First-principles data

At the harmonic transition-state theory on rev-vdW-DF2 level, the reaction AlH2(MeCp)* → AlH2* + (MeCp)* on Al-terminated D023-ZrAl3(110) (remark: this method missed its lab check on barriers) shows a decadic logarithm of the forward rate coefficient in s⁻¹ at 200 °C of 6.8, a decadic logarithm of the forward rate coefficient in s⁻¹ at 300 °C of 8.0, a decadic logarithm of the forward rate coefficient in s⁻¹ at 400 °C of 8.8, a lg(k_rev/s⁻¹) at 300 °C, site-normalised, unit coverages of 10.6 and a log10 of the reactive sticking probability at 300 °C of 0.0.
According to RPBE + dilute-defect thermodynamics, an additional atom of aluminum in LiAl₃ (space group Pm-3m) (on a Li site, having kicked out the Li atom) (remark: not checked against measurements; defects are too plentiful for the dilute model) has a low-temperature effective formation energy at exact stoichiometry of 2.20 eV.
At the optB88-vdW on rev-vdW-DF2 geometries level, an ordered monolayer of the phosphonic acid C12H24F3O3P (R-PO(OH)2 → RPO3H* + ½ H2, R = 12,12,12-trifluorododecyl) on pristine Ni(111) (packing density 3.21 molecules/nm², 1 per supercell) (remark: this kind of calculation missed its lab check; such changes were mostly too negative; noisy by about 0.05 eV) shows a work function change upon coating of -0.73 eV.
According to DFT (r2SCAN), InGaZnO₄ in the R3m structure with 11.1% Te occupancy of the Ga positions (dopant density 1.4×10²¹ cm⁻³) (crystal with Ga and Zn in separate layers, periodic array of neutral dopants, at the undoped r2SCAN lattice, third-lowest competing form, site symmetry m) (remark: not checked against measurements) has an energy relative to the preferred form with site symmetry m of 0.47 eV, a mean bond distance between the tellurium atom and its first neighbours of 2.080 Å, a shortest bond length around Te of 2.056 Å, a longest Te nearest-neighbor bond length of 2.102 Å and a displacement of the Te atom from its ideal lattice site of 0.04 Å.